{"formula": "ReSSe", "sg": "#156", "xc": "PBE+D3(BJ)", "DOS near E_F (about ±0.4 eV) [states/eV per atom]": 0.685, "Hill shear modulus [GPa]": 35.02, "Hill Young's modulus E_H [GPa]": 84.94, "C11 [GPa]": 128.5, "C12 [GPa]": 2.01, "C13 [GPa]": 29.61}
{"formula": "Si3C", "sg": "#156", "case": "at 1.5 GPa", "xc": "DFT (PBEsol)", "DOS near E_F (about ±0.4 eV) [states/eV per atom]": 0.247}